According to SG4, ZrNb3N4 (space group I4/mmm, No. 139) (remark: doubtful: it includes the strain energy of another functional's geometry) has a ΔHf of -1.3 eV per atom.
According to SevenNet-l3i5 (machine-learned potential), InGdPtGe2 (space group I-4m2, No. 119) has a ΔHf of -0.5 eV per atom.
According to PET-MAD-S 1.6+D3(BJ) (machine-learned potential), LiNbRhGa (space group F-43m, No. 216) has a ΔHf of -0.5 eV per atom.
According to HSE06 hybrid DFT, PdCu7 (space group Fm-3m) has a ΔHf of -0.1 eV per atom.
At the HSE06 hybrid DFT level, NbIrPb (space group F-43m) (remark: doubtful: it includes the strain energy of another functional's geometry) shows a ΔHf of -0.4 eV per atom.
At the mBEEF level, Mn2B (space group I4/mcm) shows a ΔHf of -0.1 eV per atom. Measurements on Mn2B (I4/mcm) find a formation enthalpy of -91.6 kJ/mol (tetragonal, 298 K).
According to vdW-DF3-opt2, Cd4SSeTe2 (space group Cm, No. 8) has a ΔHf of -0.5 eV per atom.
At the OFR2 level, ZrRuRh2B (space group P4/mmm, No. 123) shows a ΔHf of -0.6 eV per atom.
At the rVV10 level, AuAlSe2 (space group Pccm, No. 49) shows a ΔHf of -0.5 eV per atom.
At the PET-OMat-S (machine-learned potential) level, cesium titanium(IV) chloride (Cs2TiCl6) (space group P-3m1, No. 164) shows a ΔHf of -2.0 eV per atom. Experimentally, Cs2TiCl6 (Fm-3m) has a formation enthalpy of -1797 kJ/mol.
At the PET-MAD-S 1.6 (machine-learned potential) level, Na2Mg2PAs (space group P4mm, No. 99) shows a ΔHf of -0.8 eV per atom.
According to r2SCAN meta-GGA, WSiO4 (space group I4_1md, No. 109) has a ΔHf of -2.3 eV per atom.
At the r2SCAN meta-GGA level, YAu2Si2 (space group I4/mmm) shows a ΔHf of -0.6 eV per atom.
At the optB88-vdW level, silver(I) metaphosphate (AgPO3) (space group C2/m, No. 12) shows a ΔHf of -1.5 eV per atom.
According to SevenNet-l3i5 (machine-learned potential), CaYSe2 (space group R-3m, No. 166) has a ΔHf of -1.9 eV per atom.
According to vdW-DF2, YRuGa (space group P-6m2, No. 187) has a ΔHf of -0.5 eV per atom.